First-principles data

With HSE06 hybrid DFT, we obtain for Ca1 Ge1 N2 (R-3m, No. 166) a calculated bandgap of 3.08 eV.